DFT results

Crystal  Space group  Case  Theory  Remark  Result
clean Cu₂O(111) slab  -  surface Cu atom (bonded to O, and to Cl of the adsorbate; 0.7 Å below the adsorbate-free surface's top heavy atom) beside reacted SiHCl3 (split into Cl2HSi (on Cu and O) and Cl (on Cu)), adsorption density 0.81 nm⁻²  PBEsol ΔSCF on r²SCAN+rVV10 geometries  its lab check passed, but had no case like this; another termination may be more stable; the surface is metastable, as it has a lower form; includes a rearrangement of the slab; its calibration, in a metal, may not carry over; other products may be lower; less sure for a transition metal in a compound  E_B(Cu 2p3/2) (adsorbate-free surface E_vac = 0, calibrated to one experimental line) 937.71 eV
AuAl2  Fm-3m  B trapped at a vacancy of Al, B next to 7 Al and 1 Au, one Au atom moved from its own site to a site of Al  RPBE on rescaled r²SCAN geometries  not checked against measurements; the lowest interstitial has a host atom off its site, which may take a high barrier to reach  binding energy of interstitial boron to the vacancy excluding ZPE (positive for attraction) 2.07 eV; energy released when the vacancy captures an interstitial B atom (positive if exothermic, with r²SCAN zero-point correction) 2.07 eV